{"compound": "vacancy on the Si site near the interface of the HfO2/SiO2 layers on Si(001)", "system": "4.4 Å into the Si from interface 1, the upper (001) face of Si against SiO2, at a site bonded to 4 Si", "method": "TASK", "remark": "one site in one model; a nearby site is lower; a lower state of another sort isn't counted; a broken-symmetry spin state; the same calculation in HSE06 missed its lab check", "defect level (0/-1) above EV of silicon [eV]": 0.49}
{"compound": "V_Si-3H complex near the Si2N2O/Si(001) interface", "system": "3.5 Å into the Si from interface 1", "method": "HISS", "remark": "one site in one model; includes a wider rearrangement of the stack; an unsure charge correction; a broken-symmetry spin state; the same calculation in HSE06 missed its lab check", "defect level (+1/0) above EV of silicon [eV]": 1.23}
{"compound": "Si vacancy–H complex near the Si3N4/Si(001) interface", "system": "3.8 Å into the Si from interface 1", "method": "TASK", "remark": "one site in one model; one charge is only metastable; the passivant doesn't stay bonded at the defect; includes a wider rearrangement of the stack; its rebonding leaves an atom further out short of a bond; the same calculation in HSE06 missed its lab check", "defect level (+3/+2) above EV of silicon [eV]": -0.65, "defect level (+2/+1) above EV of silicon [eV]": -0.71}
{"compound": "a regular Si-Si bond with added S near the interface of SiO2 on Si(001)", "system": "0.2 Å into the amorphous SiO2 from interface 2", "method": "HISS", "remark": "one site in one model; one charge is only metastable; includes a wider rearrangement of the stack; the same calculation in HSE06 missed its lab check", "defect level (+2/0) above EV of silicon [eV]": -0.16, "defect level (+1/0) above EV of silicon [eV]": -0.48}